DFT results

| compound | case | method | remark | energy (enthalpy) relative to AbA BcB stacking [meV per unit cell] | interlayer spacing between the facing atomic planes [Å] | electrostatic potential step (vacuum above minus below) [mV] |
|---|---|---|---|---|---|---|
| bilayer of MoSSe (Se-Mo-S from the bottom) on MoSSe (S-Mo-Se from the bottom) with its upper layer shifted 1/6 of the cell's long diagonal from AbA AbA stacking | under a vertical pressure of 8 GPa, sites lettered from the bottom, anions in capitals, AbA BcB is at 1/3 | r2SCAN+rVV10 | not checked against measurements | 179.19 | 3.061 | -21.9 |